Computed values

overall reaction 5 Ti[N(CH3)2]4(g) + 6 SiH3Cl(g) → Ti5Si3(s) + 3 SiH2Cl2(g) + 20 CH3NCH2(g) + 16 H2(g) / RPBE//rev-vdW-DF2 (remark: this method missed its lab check, putting depositions too far uphill) / electronic reaction energy 21.51 eV / reaction free energy with each gas at 1 bar (200 °C) -0.20 eV / reaction free energy with each gas at 1 bar (300 °C) -3.99 eV / reaction free energy with each gas at 1 bar (400 °C) -7.81 eV
bare β-Si3N4(10-10), O atom (bonded to H and C) of intact adsorbed acetic acid, coverage 0.76 per nm² / PBEsol ΔSCF on r2SCAN+rVV10 geometries (remark: not checked against measurements; at best metastable, as a reacted form is lower; a bond of the surface opens) / core-level O 1s binding-energy shift (relative to O bonded to H and C in gaseous AcOH) -2.04 eV
amorphous InGaZnO_x (In/Ga/Zn molar ratio 1/4/1), O atom (bonded to 3 Ga; 3.75 Å from the defect) at an O vacancy holding two H (charge 0; as two H on metals; the missing O was bonded to 3 Ga; nearest metals Ga at 2.1 Å, Ga at 2.3 Å, Ga at 2.9 Å, Zn at 3.0 Å and Ga at 3.2 Å) / HSE06 on r2SCAN geometries (remark: such values missed their lab check; a learned potential made the glass; includes a lasting rearrangement of the glass) / quadrupole coupling C_Q of ¹⁷O 5.47 MHz
single Ir_Si defect 0.5 Å beneath the Si-terminated t-WSi2(112) surface / BEEF-vdW on rescaled rev-vdW-DF2 geometries (remark: the same calculation in rev-vdW-DF2 missed its lab check on pure metals) / substitution energy (Ir taken from solid Ir, Si returned to solid Si) 0.00 eV / segregation energy (from the like site 4.4 Å deep, negative if this site is favored) -2.30 eV
dissociation of adsorbed SiI3CH3 into adsorbed SiI2CH3 and I on Mo(110) / harmonic transition-state theory on RPBE//rev-vdW-DF2 (remark: it probably has a faster way to split; no saddle, as the path falls straight to the products; a reactant or product has no intact minimum; further bonds break past the saddle) / log10 of the backward rate constant in s⁻¹ (300 °C, per site at unit coverages) -4.9
Sn substituting for Ni in amorphous Ni50Zr50, mean over sites / r2SCAN (remark: this method missed its lab check; a learned potential made the glass; some hops differ from the host atom's; only 2 sites gave a value; sites were chosen for an easy hop of the host's atom) / activation energy of the vacancy hop relative to Ni's own (barrier difference less binding) -0.50 eV
freestanding (110)-oriented tetragonal Hf0.5Zr0.5O2 (P42/nmc) thin film with a thickness of 6 cation layers, indexed on a 3.6 × 3.6 × 5.2 Å cell, Hf and Zr in alternate planes, with 2 × (O added as a peroxide) on each face per 26 Å² cell / HSE06 on r2SCAN+rVV10 geometries (remark: not checked against measurements; it may have no barrier to the lower form; only metastable; the k-mesh can miss a band edge) / electron affinity (from the bulk band edge, mean of both faces) 3.28 eV
H_i in the interface region of HfO2 on In-terminated InP(001), 4.5 Å into the InP from interface 2, the lower cation-terminated (001) face of InP against HfO2, bonded to 1 H at charge +1, bonded to 1 In at charge -1 / r2SCAN (remark: one site in one model; the defect moves or rebonds away from this site; its depth differs with its charge; the same calculation in HSE06 missed its lab check) / effective correlation energy U (charge 0) -2.22 eV
B on Si's site with added H near the SiO2/Si(001) interface, model 2, 8.0 Å into the Si from interface 1 / r2SCAN (remark: one site in one model; one charge is only metastable; the same calculation in HSE06 missed its lab check) / transition level above valence band of Si (0/-1) 1.02 eV
Mo(PF3)6/SiH3N(CH3)2 thermal ALD of MoSi2 on Mo/Si-terminated tetragonal MoSi2(110), doses: 10 Pa for 2 s then 100 Pa for 10 s, with 5 s purges / a mean-field microkinetic model on r2SCAN+rVV10//rev-vdW-DF2 (worse than guessing on published processes) (remark: this model missed its lab check; no growth of MoSi2, with solid C favoured; that may be false, as this functional puts deposition too far uphill) / net Mo growth per cycle (200 °C) 0.00 atoms/nm² / net Si growth per cycle (200 °C) 0.00 atoms/nm² / net Mo growth per cycle (300 °C) 0.00 atoms/nm² / net Si growth per cycle (300 °C) 0.00 atoms/nm² / net Mo growth per cycle (400 °C) 0.00 atoms/nm² / net Si growth per cycle (400 °C) 0.00 atoms/nm²
S-doped 4H-SiC (P6₃mc, 3.0×10²¹ cm⁻³, 6.25% of C sites substituted), periodic array of neutral dopants, site beside 4 Si (hexagonal), at the undoped r2SCAN lattice, site symmetry 3m, no spin-orbit coupling / LAK on r2SCAN geometries (remark: not checked against measurements; the structure may be peculiar to so small a cell; another form is close in energy, and other methods may prefer it) / calculated mean energy of the impurity band in the gap (above the valence band edge) 1.40 eV / calculated bottom of the impurity band in the gap (above the valence band edge) 0.31 eV / calculated top of the impurity band in the gap (above the valence band edge) 1.96 eV / filling of the impurity band in the gap 100 % / share on S of the impurity band in the gap 8 % / share on S's neighbors of the impurity band in the gap 38 %
interstitial hydrogen near the interface between amorphous Al2O3 and bixbyite In2O3(001), 2.1 Å into the bixbyite In2O3 from interface 1, bonded to 1 O at charge +1, bonded to 1 In at charge -1 / HISS (remark: one site in one model; one charge is only metastable; not converged with the cell's size; its depth differs with its charge; the same calculation in HSE06 missed its lab check) / transition level above valence band of bixbyite In2O3 (+1/-1) 4.38 eV
monoclinic zirconia (P2_1/c), nitrogen at the oxygen position next to yttrium at the zirconium position, charge +1, spin 1/2, on the O site with 3 Zr at a mean 2.09 Å, about C1 symmetry, nucleus: Zr with 7 O at 2.04 to 2.30 Å, 3.14 Å from the atom with the most spin / DD-PBE0 on HSE06 geometries / quadrupole coupling eQVzz/h of ⁹¹Zr -36.2 MHz / net spin on the atom (in its Voronoi cell) 0.011 electrons
GaF3(01-12) at its fivefold site, reaction Ga* + 3 F* + 3 H2O(g) → Ga vacancy + Ga(OH)3(g) + 3 HF(g) at a top Ga atom (originally bonded to 5 F), 2.01 nm² cell / ωB97M-V//r2SCAN+rVV10 (remark: r2SCAN+rVV10 missed its lab check on which materials etch) / overall reaction energy per atom removed 5.19 eV
amorphous In-Zn-O with In:Zn = 2:1, In atom (bonded to 5 O; to 6 O without the defect; 2.46 Å from the defect) at an O vacancy holding one H (charge +1; as H on metal; the missing O was bonded to 3 In and 1 Zn; nearest metals In at 2.1 Å, In at 2.2 Å, In at 2.5 Å, Zn at 2.7 Å and In at 3.6 Å) / LAK on r2SCAN geometries (remark: such values missed their lab check, which had only other elements; a learned potential made the glass; includes a lasting rearrangement of the glass; the sign means little, as η is near 1) / quadrupole coupling C_Q of ¹¹⁵In -200 MHz
Cl-substituted cubic SrTiO3 (Pm-3m) ([Cl] = 6.2×10²⁰ cm⁻³, 1.23% of O sites), periodic array of neutral dopants, at the undoped r2SCAN lattice, no spin-orbit coupling / LAK on r2SCAN geometries (remark: the same calculation in HSE06 missed its lab check; forms that distort the whole host were lower) / optical effective mass (undoped host with as many electrons in rigid bands) 0.748 m_e / unscreened plasma energy (undoped host with as many electrons in rigid bands) 1.07 eV